HSE06 with spin-orbit coupling run on BiSb (P63mc) finished: SOC-induced band gap narrowing (HSE06) = 0.36 eV